DFT results

Formula; System; Theory; Remark; Result
a 4-atom Ta cluster on a free monolayer of MoS2, with one top S in 16 missing; lowest form found, unreacted with the surface; HSE06+D3(BJ)//r²SCAN+rVV10; "the same calculation in r2SCAN+rVV10 missed its lab check; each separated part has a vacancy of its own; rests on an intact structure that is metastable against reacting with the surface; the flat form isn't level"; "cluster binding energy per atom vs. separated adatoms on the surface (positive = bound) -0.54 eV; energy to split into supported clusters of 2 and 2 atoms 0.54 eV"
Sb cluster with 5 atoms on Ru(0001); lowest-energy geometry found, no chemical reaction with the support; RPBE; the same calculation in r2SCAN+rVV10 missed its lab check; "cluster binding energy per atom vs. separated adatoms on the surface (positive = bound) -0.02 eV; E_bind per atom, free-atom reference (positive = stable) 3.91 eV; energy to split into supported clusters of 3 and 2 atoms -0.23 eV"
a 2-atom Pd cluster on monolayer h-BN; lowest form found, unreacted with the surface; rev-vdW-DF2; the same calculation in r2SCAN+rVV10 missed its lab check; "cluster binding energy per atom vs. separated adatoms on the surface (positive = bound) 0.24 eV; ΔE for detaching one adatom to infinite separation on the surface 0.48 eV; E_f/atom, referenced to the bulk metal 2.66 eV; E_bind per atom, free-atom reference (positive = stable) 1.37 eV"
a 3-atom Ti cluster on bare Si(100), with buckled dimers (p(2×2)); lowest form found, unreacted with the surface; r²SCAN+rVV10; "this method missed its lab check; may include a change of the surface itself; an atom lies within the surface; rests on an intact structure that is metastable against reacting with the surface; the flat form isn't level"; "cluster binding energy per atom vs. separated adatoms on the surface (positive = bound) -0.31 eV; ΔE for detaching one adatom to infinite separation on the surface -0.10 eV; E_f/atom, referenced to the bulk metal 0.09 eV; E_bind per atom, free-atom reference (positive = stable) 4.78 eV"
Zn_6 on clean Ti-terminated TiN(111); lowest-energy geometry found, no chemical reaction with the support; DFT (PBEsol); "the same calculation in r2SCAN+rVV10 missed its lab check; a larger cell may hold a lower, longer shape; the slab's magnetism may be an artefact"; "cluster binding energy per atom vs. separated adatoms on the surface (positive = bound) 0.25 eV; E_f/atom, referenced to the bulk metal -0.54 eV; E_bind per atom, free-atom reference (positive = stable) 2.12 eV; energy to split into supported clusters of 4 and 2 atoms 0.66 eV; energy to split into supported clusters of 3 and 3 atoms 0.76 eV"
supported Ti_3 cluster on bare TiC(100); lowest-energy geometry found, no chemical reaction with the support; r²SCAN+rVV10; this method missed its lab check; "cluster binding energy per atom vs. separated adatoms on the surface (positive = bound) 0.29 eV; ΔE for detaching one adatom to infinite separation on the surface 0.62 eV; E_f/atom, referenced to the bulk metal 0.81 eV; E_bind per atom, free-atom reference (positive = stable) 4.07 eV"
a 4-atom In cluster on hydroxylated α-Al2O3(0001), with 15.3 bridging OH per nm²; lowest form found, unreacted with the surface; r²SCAN+rVV10; this method missed its lab check; "cluster binding energy per atom vs. separated adatoms on the surface (positive = bound) 0.72 eV; ΔE for detaching one adatom to infinite separation on the surface 1.39 eV; E_bind per atom, free-atom reference (positive = stable) 1.71 eV; energy to split into supported clusters of 2 and 2 atoms 1.61 eV"
W_2/4H-SiC(0001) with each topmost Si atom capped by one H; putative global minimum, including any reaction with the surface; HSE06+D3(BJ)//r²SCAN+rVV10; "the same calculation in r2SCAN+rVV10 missed its lab check; it reacts with the surface, and a lower structure may well be missing; the program warned about an electronic state"; cluster binding energy per atom vs. separated adatoms on the surface (positive = bound) 1.40 eV